DFT results

* SmOAt in P4/nmm: r²SCAN+rVV10 (remark: 4f moments left out) magnetic moment per atom 0.00 μ_B/atom
* Li6NiCo2O6F3 in P2_1/c: r²SCAN+U magnetic moment per atom 0.00 μ_B/atom
* Pb3Se2Br2 in R-3m: HSE06+D3 magnetic moment per atom 0.00 μ_B/atom
* MgRh in P-6m2: DFT-r2SCAN magnetic moment per atom 0.00 μ_B/atom
* Nb4AsPTe4 in P-3m1: r²SCAN+rVV10 magnetic moment per atom 0.00 μ_B/atom
* NbMo2Al in P4_2/mmc: DFT-PBEsol magnetic moment per atom 0.00 μ_B/atom
* YPdH3 in Cmcm: DFT-r2SCAN magnetic moment per atom 0.00 μ_B/atom
* NaYS4 in P4/nbm: DFT-r2SCAN magnetic moment per atom 0.00 μ_B/atom
* HgSi6O12 in R-3: DFT-r2SCAN magnetic moment per atom 0.00 μ_B/atom
* La3PdN in Pnma: DFT-r2SCAN magnetic moment per atom 0.00 μ_B/atom
* NaOCN in Pnma: DFT-r2SCAN magnetic moment per atom 0.00 μ_B/atom
* Na2TiSi2O7·2H2O in C2: DFT-r2SCAN magnetic moment per atom 0.00 μ_B/atom
* YNbCo2Ge2Si2 in Immm: DFT-r2SCAN magnetic moment per atom 0.00 μ_B/atom
* TiBeC in P6_3/mmc: DFT-r2SCAN magnetic moment per atom 0.00 μ_B/atom
* ZrNbC2 in R-3m: DFT-PBEsol magnetic moment per atom 0.00 μ_B/atom
* GaF in P4/nmm: r²SCAN+rVV10 magnetic moment per atom 0.00 μ_B/atom
* TiBeP in P4/nmm: DFT-r2SCAN magnetic moment per atom 0.00 μ_B/atom
* Cs2NaSbF6 in R3m: DFT-r2SCAN magnetic moment per atom 0.00 μ_B/atom
* PrZrO2N in P2_1/c: DFT-r2SCAN (remark: 4f moments left out) magnetic moment per atom 0.00 μ_B/atom
* Zr6N in R-3: DFT-r2SCAN magnetic moment per atom 0.00 μ_B/atom
* HoAsS4 in I4_1/acd: r²SCAN+rVV10 (remark: 4f moments left out) magnetic moment per atom 0.00 μ_B/atom
* orthorhombic Ca2Si in Pnma: DFT-HSE06 magnetic moment per atom 0.00 μ_B/atom
* Li2Zn2O3 in C2/m: DFT-r2SCAN magnetic moment per atom 0.00 μ_B/atom
* CdTiO3 in R3c: DFT-r2SCAN magnetic moment per atom 0.00 μ_B/atom
* RbAs in P3_121: DFT-r2SCAN magnetic moment per atom 0.00 μ_B/atom
* CsGaCl4 in Pnma: r²SCAN+rVV10 magnetic moment per atom 0.00 μ_B/atom
* AuPbSn in F-43m: DFT-PBEsol magnetic moment per atom 0.00 μ_B/atom
* PbTiGeO5 in C2/c: DFT-r2SCAN magnetic moment per atom 0.00 μ_B/atom
* AlB2-type TaB2 in P6/mmm: DFT-PBEsol magnetic moment per atom 0.00 μ_B/atom
* ThCo in Cmcm: DFT-r2SCAN magnetic moment per atom 0.00 μ_B/atom
* Ra5Cu2As2F6 in R-3m: DFT-PBEsol magnetic moment per atom 0.00 μ_B/atom
* AgZn2InS4 in Pmn2_1: DFT-r2SCAN magnetic moment per atom 0.00 μ_B/atom